{"compound": "Cd2SeS", "space_group": "I-42d", "method": "r²SCAN", "crystal density [g/cm³]": 5.16, "ΔE vs. competing phases [meV/atom]": 4, "atomization energy per atom [eV atom⁻¹]": 2.68}
{"compound": "W5Ge3", "space_group": "I4/mcm", "method": "r²SCAN", "crystal density [g/cm³]": 15.62, "ΔE vs. competing phases [meV/atom]": 225, "atomization energy per atom [eV atom⁻¹]": 6.21, "density of states at the Fermi level [per eV per atom]": 0.50}
{"compound": "MgPt3O6", "space_group": "Cmmm", "method": "r2SCAN+U", "crystal density [g/cm³]": 10.46}
{"compound": "alpha-Ga4GeO8", "space_group": "C2/m", "method": "r²SCAN", "crystal density [g/cm³]": 5.65, "ΔE vs. competing phases [meV/atom]": 1, "atomization energy per atom [eV atom⁻¹]": 4.94}
{"compound": "Th6Sn2As", "space_group": "P-62m", "method": "r²SCAN", "crystal density [g/cm³]": 10.36, "ΔE vs. competing phases [meV/atom]": 140, "atomization energy per atom [eV atom⁻¹]": 5.56, "density of states at the Fermi level [per eV per atom]": 1.03}
{"compound": "Mn6AlSi", "space_group": "C2/m", "method": "r²SCAN", "crystal density [g/cm³]": 6.02, "ΔE vs. competing phases [meV/atom]": 31, "atomization energy per atom [eV atom⁻¹]": 3.66, "density of states at the Fermi level [per eV per atom]": 0.51}
{"compound": "La5Ir2", "space_group": "C2/c", "method": "r²SCAN", "crystal density [g/cm³]": 8.35, "ΔE vs. competing phases [meV/atom]": -2, "atomization energy per atom [eV atom⁻¹]": 5.45, "density of states at the Fermi level [per eV per atom]": 1.03}
{"compound": "La5RhGa2", "space_group": "Pbam", "method": "r2SCAN+rVV10", "crystal density [g/cm³]": 6.70, "ΔE vs. competing phases [meV/atom]": 14, "atomization energy per atom [eV atom⁻¹]": 4.71, "density of states at the Fermi level [per eV per atom]": 0.87}
{"compound": "Na2MnSnS4", "space_group": "P2/m", "method": "r2SCAN+rVV10", "crystal density [g/cm³]": 3.63, "ΔE vs. competing phases [meV/atom]": 13, "atomization energy per atom [eV atom⁻¹]": 3.74}
{"compound": "NaHf3N4", "space_group": "P63/mmc", "method": "PBEsol", "crystal density [g/cm³]": 10.46, "ΔE vs. competing phases [meV/atom]": 25, "density of states at the Fermi level [per eV per atom]": 0.16}
{"compound": "Ti2ReB2", "space_group": "P4/mbm", "method": "r²SCAN", "crystal density [g/cm³]": 9.06, "ΔE vs. competing phases [meV/atom]": -45, "atomization energy per atom [eV atom⁻¹]": 6.76, "density of states at the Fermi level [per eV per atom]": 0.21}
{"compound": "SnGeO4", "space_group": "I41md", "method": "r2SCAN+rVV10", "crystal density [g/cm³]": 6.64, "ΔE vs. competing phases [meV/atom]": 49, "atomization energy per atom [eV atom⁻¹]": 5.03}